Calculated properties

- polar o-phase (Pca21) Hf₀.₅Zr₀.₅O₂ (011) film with 8 layers of metal ions and vacuum on both sides, polar axis c, Hf and Zr in alternate planes, at -1.5% biaxial strain, with 1 × (OH⁻ added on the positive face and H⁺ added on the negative face) per 36 Å² cell: r2SCAN+rVV10 (remark: not checked against measurements) surface energy per unit area (mean of both faces, relative to the equally strained crystal and free H2O at 0 K) 1.4 J/m2, energy relative to the bulk monoclinic (P21/c) phase without strain and free H2O at 0 K 449.2 meV per cation, total energy of the uncleaved crystal at matching strain relative to that of undeformed monoclinic bulk (space group P21/c) 57.4 meV per cation
- a-HfO₂ slab with 6.7 surface OH per nm², dichlorobis(cyclopentadienyl)hafnium adsorbed on a full inhibitor layer of acetic acid (bound by AcOH + OH* → C2H3O2* + H2O; 6.7 per nm²), less one molecule per cell,, 1.19 nm² periodic slab, gas held at 10 Pa: transition-state theory on ωB97M-V//r2SCAN+rVV10 (remark: not checked against measurements; a better pose may have been missed; one patch of a glass that a learned potential made; with estimated vibrations) log10 of the equilibrium site occupancy (fraction of sites) by the intact molecule at 250 °C, neglecting reactions -6.2
- Si₃₆N₂₂C₂₈H₅₄ model of a-SiCN:H at 39 at% H, reaction Si-H + HF → Si-F + H2 of one molecule with one Si-H bond, H bound to 1 Si is displaced from Si with 1 H and 3 C ligands, at a single representative 1.49 Å bond: r2SCAN+rVV10 (remark: barely checked against measurements; the glass is a bond-switching model; probably about 0.2 eV too low, to judge by coupled cluster on molecules) ΔE‡ (relative to the separated gas molecule and glass) 1.15 eV, activation energy E_a from the lowest-energy pre-reaction state at the bond 1.58 eV
- amorphous phase of In-Ga-Zn-O with 2:2:1 cation stoichiometry, O atom (bonded to 1 Ga and 2 Zn at 1.88 to 2.03 Å), non-defective cell, melt-quench realization 1: HSE06 on r2SCAN geometries (remark: such values missed their lab check; a learned potential made the glass) ¹⁷O quadrupolar coupling constant C_Q -3.37 MHz
- initially bare AlN(10-10), after adsorbing 4.3 HBr per nm², 0.93 nm² cell: HSE06//r2SCAN+rVV10 valence band maximum of the slab's upper half relative to vacuum -7.84 eV, conduction band edge of the slab's upper half on the absolute (vacuum) scale -2.92 eV
- MgO in Fm-3m, N on O's site, charge +2, spin 1/2, about C2v symmetry, nucleus: Mg with 5 O at 2.01 to 2.11 Å and 1 N at 2.33 Å, 2.33 Å from the atom with the most spin, mean of 2 alike: HSE06 (remark: this charge is never the stable one) ²⁵Mg quadrupolar coupling constant C_Q 5.39 MHz, EFG asymmetry (V_xx − V_yy)/V_zz 0.22, Voronoi spin population of the atom 0.022 electrons, p-orbital spin population in the atom's PAW sphere 0.003 electrons, d-orbital spin population in the atom's PAW sphere 0.003 electrons
- the aqueous equilibrium [SbF2(OH)2]⁻ + H2O ⇌ [SbF2(OH)3]²⁻ + H⁺: PBE0-D3(BJ)/SMD//B3LYP-D4 with no outer waters and a literature proton hydration energy (remark: the same calculation in ωB97M-V/SMD missed its lab check; the method's mean absolute error on like measurements is 4.1 log units) −log K_a at 25 °C 24.7
- amorphous phase of In-Ga-Zn-O with 2:1:2 cation stoichiometry, O atom (bonded to 2 In and 2 Zn at 1.91 to 2.16 Å), non-defective cell, melt-quench realization 3: HSE06 on r2SCAN geometries (remark: such values missed their lab check; a learned potential made the glass) ¹⁷O quadrupolar coupling constant C_Q 2.79 MHz